First-principles data

H_ad on Cp/Mo(110) with a Cp surface density of 1.7 nm⁻², supercell area of 1.75 nm² / rev-vdW-DF2 / shortest bond from adsorbate H to surface Mo 1.93 Å